GaInBAs₃ (P1), neutral vacancy on the indium sublattice (site 2 of 2), pure-element reservoirs, 24-atom supercell / DFT (PBEsol) (remark: doubtful) / defect formation enthalpy ΔH_f 1.46 eV
KBiSSe (R3m), neutral S vacancy, 28-atom cell, from the pure elements / SG4 (remark: doubtful: it includes the strain energy of another functional's geometry) / defect formation enthalpy ΔH_f 2.19 eV
Nb₂Ta₄HfC₇ (C2/m), neutral nitrogen interstitial defect, pure-element reservoirs, 28-atom supercell / r²SCAN+D3(BJ)-ATM / defect formation enthalpy ΔH_f 3.65 eV
Ga₄InCuSe₈ (P4̄2m), neutral hydrogen interstitial defect, pure-element reservoirs, 28-atom supercell / r²SCAN+D4 / defect formation enthalpy ΔH_f 1.59 eV
CaMg2Rh (Cmcm), neutral Rh-on-Mg antisite, 32-atom cell, from the pure elements / r2SCAN meta-GGA (remark: doubtful) / defect formation enthalpy ΔH_f 0.67 eV
Ca₂RbCl₅ (Immm), neutral oxygen interstitial defect, pure-element reservoirs, 32-atom supercell / r²SCAN+D4 (remark: doubtful: it includes the strain energy of another functional's geometry) / defect formation enthalpy ΔH_f 0.77 eV
GaN (gallium nitride) (P4₂/mnm), neutral vacancy on the gallium sublattice, Ga-rich case, periodic cell with 32 atoms / MACE-MPA-0 (machine-learned potential) / defect formation enthalpy ΔH_f 5.28 eV
Fe4Co2PtNi (P4/mmm), neutral Ni vacancy, 32-atom cell, from the pure elements / r2SCAN meta-GGA (remark: doubtful: it includes the strain energy of another functional's geometry) / defect formation enthalpy ΔH_f 1.81 eV